Simulation summary

atomic S on the Mo/Si-terminated tetragonal MoSi2(110) surface, 1.9 S atoms per nm², energetically preferred site by rev-vdW-DF2 => signed vertical distance of S above the clean slab's top atoms 1.66 Å, distance from the sulfur atom to its nearest silicon neighbor 2.24 Å, Bader net atomic charge Q(S) -1.10 e
glassy La2Si2O7, reaction Si-O + CH3OH → Si-OCH3 + H-O of one molecule with one Si-O bond, at one 1.62 Å bond picked for a low transition state, with the attacked Si bonded to 4 O, and the leaving O to 1 Si and 2 La at angles of 85° and 125° to the bond, at the transition state by r2SCAN+rVV10 (remark: a learned potential made the glass; other bonds change too) => Bader charge on the attacked Si atom 3.22 e, Bader charge on the leaving O atom -1.39 e, Bader charge of the oxygen from the molecule -1.38 e, net atomic charge of the transferred H from Bader analysis 0.60 e
single F-for-O substitution in a low-density model of amorphous InGaZnO4 at 5.24 g/cm³, O site, original bond lengths 2.00 Å (Zn), 2.04 Å (In), 2.05 Å (In) by HSE (remark: a learned potential made the glass; not checked against measurements; one site in one model) => Fermi level, counted upwards from the conduction band minimum, at which the ion takes two electrons and parts into a neutral O vacancy and a distant ion (charge +1) 0.34 eV
monoclinic gallium oxide, interstitial C (C_i), charge +1, spin 1/2, about C1 symmetry, nucleus: O with 1 C at 1.34 Å and 2 Ga at 1.93 to 2.05 Å, 1.34 Å from the atom with the most spin by DD-PBE0 on HSE06 geometries (remark: this charge is never the stable one) => isotropic ¹⁷O hyperfine constant A_iso -5.58 MHz, ¹⁷O anisotropic HFCC A_aniso (A∥ = A_iso + 2A_aniso) -14.3 MHz, site spin magnetisation (Voronoi-cell integration) 0.077 electrons
amorphous ZrF4, reaction Zr(acac)2* + F* + Sn(acac)2(g) → Zr(acac)3* + SnF(acac)(g) at a top Zr atom (originally bonded to 6 F), 1.39 nm² cell by HSE06-D3(BJ)//r2SCAN+rVV10 (remark: not checked against measurements; a state may be metastable; crowded by its periodic images; one site of one small amorphous model) => energy change on ligand uptake 0.52 eV
diamond-cubic germanium, substitutional Pt dopant (Pt_Ge), at the measured lattice, charge -1, spin 1/2, about Cs symmetry, nucleus: Ge with 4 Ge at 2.44 to 2.45 Å, 4.02 Å from the atom with the most spin, mean of 2 alike by HSE (remark: sensitive to the k-mesh; rough, as it's sensitive to the k-mesh; the isotropic part lacks core polarization) => smallest-magnitude principal value of the ⁷³Ge hyperfine tensor -15.3 MHz, ⁷³Ge hyperfine principal value A_2 (ordered by magnitude) -16.0 MHz, principal ⁷³Ge HFCC of greatest magnitude -22.6 MHz
4H-silicon carbide, Be–P complex (Be_Si–P_C), 4H polytype, charge 0, spin 1/2, on the hexagonal site of Si and the quasi-cubic site of C, about C1 symmetry, nucleus: Si with 4 C at 1.86 to 1.90 Å, 4.56 Å from the atom with the most spin by HSE (remark: the isotropic part lacks core polarization) => isotropic part of the ²⁹Si hyperfine tensor -9.61 MHz, silicon-29 dipolar hyperfine coupling constant (A∥ − A_iso)/2 -2.89 MHz
an N vacancy with added 2 H near the interface of Al2O3 on GaN(0001), 1.5 Å into the GaN from interface 1, the Ga face, (0001), of GaN against Al2O3 by HSE (remark: one site in one model; the defect moves or rebonds away from this site; includes a wider rearrangement of the stack; not checked against measurements) => E_b relative to 2 free H atoms (positive if bound), at fixed charge q = +2 3.55 eV, E_b relative to 2 free H atoms (positive if bound), at fixed charge q = +1 3.34 eV, E_b relative to 2 isolated H atoms (E_b > 0 if bound), E_F at the conduction band minimum of GaN 3.98 eV
cubic Y2O3 (Ia-3), Cu on Y's site, on the Y site with 6 O neighbours at a mean 2.28 Å, net spin 1 μB at charge +1 and 2 μB at charge 0, in a metastable form at charge +1 by DD-r2SCAN + one-dimensional multiphonon theory with HSE06 coupling (remark: may be a broken-symmetry spin state; the carrier changes its orbital on the way; the host also self-traps holes; from an extrapolated curve; such values missed their lab check badly, and real capture can be far faster) => direct nonradiative multiphonon hole capture cross section at T = 300 K, initial charge state 0 6.3e-15 cm²
ditantalum silicide (I4/mcm, No. 140), substrate-free layer, 0.29 nm thick, parallel to the (110) plane, 3 atomic layers thick, Ta surface and Si subsurface layers on each side, 0.75 Å apart before relaxation by r²SCAN (remark: the relaxation wasn't fully converged; magnetic here, unlike the bulk, perhaps spuriously; functionals differ widely on its moments) => maximum magnetic moment per atomic site 0.20 μB, lowest signed atom-resolved magnetic moment (positive along the largest moment) 0.00 μB, sum of local magnetic moments per 4-atom cell 0.39 μB
silicon vacancy close to the Si(001)/Si4O5N2 interface, 3.4 Å from interface 1 into the Si, bonded to 4 Si atoms by r²SCAN (remark: one site in one model; one charge is only metastable; the defect moves or rebonds away from this site; a nearby site is lower; a lower state of another sort isn't counted; not converged with the cell's size; the same calculation in HSE06 missed its lab check) => thermodynamic transition level ε(-2/-3) relative to the Si valence band maximum 1.14 eV
reaction Pt(CH3)2(CO)2(g) + 3/2 N2H4(g) → Pt(s) + 2 CO(g) + 2 H2(g) + 3/2 N2(g) + 2 CH4(g) by ωB97M-V with measured sublimation enthalpies (remark: this method missed its lab check) => ΔH_rxn(298 K) -2.96 eV
amorphous In-Ga-Zn oxide (In:Ga:Zn = 2:1:2), O atom (bonded to 1 In and 2 Ga; 3.70 Å from the defect) at interstitial H (charge +1; as a hydroxyl; nearest metals Ga at 2.5 Å, Ga at 2.5 Å, Zn at 2.6 Å, In at 2.7 Å and In at 2.7 Å) by HSE06 on r2SCAN geometries (remark: such values missed their lab check; a learned potential made the glass; includes a lasting rearrangement of the glass) => oxygen-17 quadrupolar coupling C_Q 5.63 MHz
monoclinic zirconia, S at the O position (S_O), charge +1, spin 1/2, on the O site with 3 Zr at a mean 2.09 Å, about C1 symmetry, nucleus: Zr with 6 O at 2.06 to 2.27 Å and 1 S at 2.45 Å, 2.45 Å from the atom with the most spin by HSE (remark: this charge is never the stable one; the isotropic part is numerically unsure by about 3 MHz; the isotropic part lacks core polarization) => ⁹¹Zr isotropic hyperfine coupling constant -5.69 MHz
bare GaN(10-10), ordered monolayer of the carboxylic acid C9H18O2 (R-COOH → RCOO* + H*, R = octyl, H* on a surface anion), 3.04 molecules per nm², 1 per cell by optB88-vdW on rev-vdW-DF2 geometries (remark: this kind of calculation missed its lab check; such changes were mostly too negative) => WF shift vs. uncoated substrate (flat-band vacuum-level step) -1.26 eV
SiH3Cl on Si-terminated NiSi2(111) with 15.6 preadsorbed Si atoms per nm², 1.15 nm² of surface per periodic cell by rev-vdW-DF2 => Si–H bond length in the adsorbate 1.49 Å, Si–Cl bond length in the adsorbate 2.08 Å